{"compound": "CuNi2Ti(0 0 1) surface", "space_group": "Pmmn, No. 59", "system": "slab thickness = 13.1 Å", "method": "DFT (r2SCAN)", "mean density of states in a window of roughly ±0.2 eV centred on E_F [states/eV per atom]": 0.589}
{"compound": "AlFe3", "space_group": "I4/mmm, No. 139", "method": "GAM", "mean density of states in a window of roughly ±0.2 eV centred on E_F [states/eV per atom]": 0.957, "near-E_F spin polarization [%]": -58.47, "maximum site-projected spin moment [μ_B]": 2.583, "experiment": "AlFe3 (phase not stated): ordered moment = 1.46 μB (for Fe, Fe_A site, simple-cubic sublattice, neutron diffraction)"}
{"compound": "In3Zr5", "space_group": "Fmmm, No. 69", "method": "DFT (PBEsol)", "mean density of states in a window of roughly ±0.2 eV centred on E_F [states/eV per atom]": 1.040, "Hill-averaged shear modulus G_H [GPa]": 29.16, "E_VRH [GPa]": 79.89, "polycrystalline Poisson's ratio ν (Hill average)": 0.370, "longitudinal wave speed c_L in a polycrystal [km/s]": 4.279, "polycrystalline transverse sound velocity [km/s]": 1.945}
{"compound": "AlInV4C2(11-20) surface", "space_group": "P-6m2, No. 187", "system": "slab thickness = 7.3 Å", "method": "r2SCAN+D3(BJ)-ATM", "mean density of states in a window of roughly ±0.2 eV centred on E_F [states/eV per atom]": 0.667}